Simulation summary

PBE predicts that InGaS3 (No. 161) has an average electron effective mass of 0.08 mₑ.
PBE predicts that YTaO4 (P21/c) has an average electron effective mass of 0.66 mₑ.
r2SCAN+D3(BJ) predicts that ordered K0.5Na0.5SbO3 (No. 146) has an average electron effective mass of 0.43 mₑ.
PBEsol gives a (100) slab of ordered Si0.5Ge0.5O2 (No. 4) (4.4 Å thin film) (remark: doubtful: it includes the strain energy of another functional's geometry) a surface energy of 0.5 J m-2.